Calculated properties

DFT (r2SCAN) gives Zn<sub>11</sub>AlSn [C2/m] an occupation n_3d per Zn atom of 10, an occupied Zn 3d band center relative to the Fermi level of -7.93 eV, an occupation n_3p per Al atom of 3.4, an occupied Al 3p band center relative to the Fermi level of -4.44 eV, an occupation n_5s per Sn atom of 1.9 and an occupied Sn 5s band center relative to the Fermi level of -6.78 eV.